Calculated properties

PBEsol predicts that WZ gallium(III) arsenide has a direction-averaged hole mass m_h (harmonic mean) of 0.072 m_0 and a 50th-percentile optical transition energy of 3.541 eV. Experiment gives GaAs (F-43m) a hole mass of 0.45 m_e (300 K).
r2SCAN gives nickel orthotitanate (Fd-3m, #227) a ρ_calc of 5.281 g/cc, a mean nearest-neighbour distance of 1.905 Å, an a of 8.324 Å and an average distance from the Ni site to its 6 nearest neighbors of 2.057 Å.